{"compound": "[Al(C8H4O4)(H2O)4]+ (solvent: water)", "system": "octahedral, singlet, ligand bound by 2 carboxyl O; ligand, in any protonation state: phthalate", "method": "ωB97M-V/SMD//B3LYP-D4 with no outer waters", "intrinsic atomic orbital partial charge on aluminum [e]": 1.50, "intrinsic atomic orbital charge on the phthalate ligand [e]": -1.37, "average IAO charge per water ligand [e]": 0.22, "IAO charge on the most positive H [e]": 0.454}